Calculated properties

We ran SCAN on Nb2AlC [R3m] and found that its formation energy is -0.60 eV/atom.
When MnPt7 [Fm-3m] is calculated with TPSS (remark: not the ground state; doubtful: it includes the strain energy of another functional's geometry), the formation energy is -0.18 eV/atom.
When AuRhO$_{2}$ [R-3m, No. 166] is calculated with GGA-PBEsol, the formation energy is -0.53 eV/atom.
When chalcopyrite magnesium silicon arsenide is calculated with HSE06 hybrid DFT, the formation energy is -0.41 eV/atom.
When La2AlInO6 [R-3] is calculated with GGA-PBEsol, the formation energy is -2.94 eV/atom.
When CaSrSb2As2 [Pm] is calculated with r2SCAN meta-GGA, the formation energy is -0.83 eV/atom.
We ran GGA-PBEsol on Sr$_{3}$TaVO$_{8}$ [R3m, No. 160] and found that its formation energy is -2.95 eV/atom.
We ran r2SCAN+SOC on Ti$_{2}$SiC [P6$_{3}$/mmc, No. 194] and found that its formation energy is -0.90 eV/atom.